Computed values

| formula | symmetry | system | method | remark | isotropic ⁶⁹Ga hyperfine coupling a [MHz] | axial ⁶⁹Ga hyperfine coupling b (A∥ = a + 2b) [MHz] |
|---|---|---|---|---|---|---|
| beta-Ga<sub>2</sub>O<sub>3</sub> | #12 | nitrogen interstitial defect (N<sub>i</sub>), charge +2, spin 1/2, about C1 symmetry, nucleus: Ga with 3 O at 1.79 to 1.82 Å and 1 N at 1.98 Å, 1.98 Å from the atom with the most spin | r2SCAN on HSE06 geometries | the isotropic part lacks core polarization; in a test radical the isotropic part was over 25% off the all-electron value | -44.0 | -3.04 |
| wurtzite GaN | #186 | chromium atom occupying a gallium lattice site (Cr<sub>Ga</sub>), charge 0, spin 3/2, about C1 symmetry, nucleus: Ga with 4 N at 1.95 to 1.96 Å, 3.2 Å from the atom with the most spin, mean of 2 alike | HSE06 | the isotropic part lacks core polarization | 22.6 | 1.30 |
| indium gallium zinc oxide InGaZnO<sub>4</sub> | #10 | complex of a hydrogen interstitial defect and a lithium atom occupying a zinc lattice site (H<sub>i</sub>–Li<sub>Zn</sub>), Ga and Zn ordered in rows, charge +1, spin 1/2, about C1 symmetry, nucleus: Ga with 5 O at 1.85 to 2.11 Å, 1.97 Å from the atom with the most spin | r2SCAN on HSE06 geometries | the isotropic part lacks core polarization; in a test radical the isotropic part was over 25% off the all-electron value | -56.0 | -1.08 |